DFT results

O2_i molecule in a-In-Ga-Zn-O at an In:Ga:Zn atomic ratio of 2:1:2, site by a void, relaxed structure for q = 0: triplet O2, r(O–Zn) = 2.32 Å at one end, no O–metal bond at the other / HSE06 hybrid DFT (remark: a learned potential made the glass; not checked against measurements, and a related check on crystals missed; one site in one model) / (0/-2) thermodynamic transition level below the conduction band edge 0.63 eV
clean W(110), reaction SiH3(NiPr2) → SiH2(NiPr2)* + H* (SiH3(NiPr2) = (diisopropylamino)silane) at a full inhibitor layer of aniline (bound by aniline → C6H6N* + ½ H2; 2.0 per nm²), surface cell area 1.48 nm², p = 10 Pa / transition-state theory on r2SCAN+rVV10 (remark: not checked against measurements; assumes that the H is carried off; with estimated vibrations) / log10(r_net / s⁻¹) per site at 150 °C, competing reactions neglected 4.3 / log10(r_net / s⁻¹) per site at 250 °C, competing reactions neglected 4.3 / log10(r_net / s⁻¹) per site at 350 °C, competing reactions neglected 4.3